ωB97X-D3(BJ) predicts that gaseous CH2FCH=CH2⁻ (doublet, in loosely held pieces, anion of: 3-fluoropropene) (remark: the ion is at best metastable) has a Hirshfeld charge on F of -0.72 e and an integrated spin density on the F atom (Hirshfeld partitioning) of 0.00.